Computed values

formula	space group	system	expt.	functional	remark	electron effective mass [m_e]
tetragonal NaBaZrBiO$_{6}$	P4/nmm	-	-	r²SCAN	doubtful	0.38
rhombohedral Sn$_{3}$Ge$_{4}$Se$_{4}$Te$_{3}$	R3m	-	-	rev-vdW-DF2	doubtful: the gap is so narrow that the bands may be inverted	0.13
PtS$_{2}$	-	atomically thin sheet	-	r²SCAN	-	0.40
orthorhombic ordered AlP$_{0.75}$As$_{0.25}$	Amm2	on the lattice of Ga4P3As	-	DFT-LDA	-	0.29
HgBr$_{2}$	-	atomically thin sheet	-	r²SCAN	-	0.56
tetragonal SnF$_{4}$	I4/mmm	-	-	r2SCAN+D3(BJ)	-	0.56
alpha-CsPbBr$_{3}$	-	+0.8% uniaxial strain along [111]	-	r²SCAN	-	0.23
tetragonal ordered Ba$_{0.5}$Ca$_{0.5}$TiO$_{3}$	P4/mmm	-	-	r²SCAN	-	0.62
tetragonal HfO$_{2}$	-	-	-	GGA-PBE	-	0.82
MgHgIn4S8	F-43m	+1.5% biaxial strain in the (110) plane	-	GLLB-SC	-	0.13
PbAl2ZrO6	P4/mmm	-	-	GGA-PBE	-	0.71
trigonal SiC	P3m1	+1.5% biaxial strain in the (10-10) plane	unstrained SiC (α, P63mc): electron mass = 0.6 m_e (averaged effective mass)	GGA-PBE	-	0.36
monoclinic ZrCl$_{4}$	P2/c	-1.5% uniaxial strain along [010]	-	PBE+D3(BJ)	doubtful	3.15
B1 MgO	-	at 6 GPa	-	r²SCAN	-	0.38
beta-NaFeO2-type LiInSe$_{2}$	-	-	-	GGA-PBEsol	-	0.21
cubic perovskite BaTiO$_{3}$	-	+1.5% uniaxial strain along [110]	BaTiO3 (P4mm): electron mass = 6.5 m_e (n-type)	WC	-	0.56